When a neutral Ga vacancy (8-fold site) in Sc5PdGa4 (space group P4/mmm) (40-atom cell) is calculated with r2SCAN, the density of states within about 0.4 eV of the Fermi energy is 0.527 states/eV per atom. When a neutral In vacancy (site 5 of 7) in In7N2P2Sb3 (space group R3m) (42-atom cell) is calculated with r2SCAN+SOC, the density of states within about 0.4 eV of the Fermi energy is 0.242 states/eV per atom.